First-principles data

We ran r2SCAN on Ga2Al4P3As3 (P3m1) and found that its electron effective mass is 0.30 m_e. When MgSbSe2Br (C2/m) is calculated with LDA, the electron effective mass is 0.28 m_e. When Nb3 O6 Zr1 (R-3, No. 148) is calculated with r2SCAN+D3(BJ)-ATM, the electron effective mass is 2.47 m_e. We ran r2SCAN+D3(BJ) on Bi1 P4 Sb3 Se4 (P1, No. 1) and found that its electron effective mass is 0.38 m_e. We ran r2SCAN on ordered Sc2S0.5Se1.5Te (R3m, No. 160) and found that its electron effective mass is 0.71 m_e. When NaMgRhH6 (F-43m) is calculated with mBEEF, the electron effective mass is 0.53 m_e. We ran PBEsol on Mg2 N3 Ta1 (C2/m, No. 12) and found that its electron effective mass is 0.38 m_e. We ran PBEsol on ordered LiVSe0.5S2.5 (P1, No. 1) (remark: doubtful: it relaxed to a cell whose proportions differ from the given one's by over 8%) and found that its electron effective mass is 1.44 m_e. We ran vdW-DF3-opt2 on Ba4 Cu1 Na1 O6 (C2/m, No. 12) (remark: doubtful) and found that its electron effective mass is 4.15 m_e. When As1 B4 P2 Sb1 (Pmm2, No. 25) is calculated with AM05, the electron effective mass is 0.30 m_e. When ScTeBr (C2/m) is calculated with HSE06+D3(BJ), the electron effective mass is 0.91 m_e. When SrCO3 (strontium carbonate) (Imm2, No. 44) is calculated with r2SCAN+D3(BJ), the electron effective mass is 0.60 m_e. When SrHfNb2O8 (P-3m1) is calculated with r2SCAN+D3(BJ), the electron effective mass is 0.99 m_e. When ordered Cs0.75Rb0.25NaSe0.5Te0.5 (I4mm, No. 107) is calculated with LMBJ, the electron effective mass is 0.34 m_e. We ran PBEsol on CsSrTlI6 (P312) and found that its electron effective mass is 0.66 m_e. When Au1 K1 O1 (I4/mmm, No. 139) is calculated with PBEsol (remark: doubtful), the electron effective mass is 0.37 m_e. When Zr2PtS2Se4 (P3m1) is calculated with HSE06, the electron effective mass is 0.59 m_e. When Ca1 La1 P1 Te1 (R3m, No. 160) is calculated with PBEsol, the electron effective mass is 0.36 m_e. When In1 Li1 S1 Se1 (I212121, No. 24) is calculated with PBEsol, the electron effective mass is 0.24 m_e. When S5 Se1 Sn2 Zr1 (P3m1, No. 156) is calculated with rVV10, the electron effective mass is 0.55 m_e. We ran r2SCAN+rVV10 on Cu4Zn2SiGeS8 (Pm) and found that its electron effective mass is 0.26 m_e. When MgTiIrIn (F-43m) is calculated with PBEsol, the electron effective mass is 1.95 m_e. We ran r2SCAN on Al4 As3 Bi2 In1 (Imm2, No. 44) and found that its electron effective mass is 0.05 m_e. We ran LDA on PbSn2ZnSe2S2 (Cm) and found that its electron effective mass is 0.22 m_e.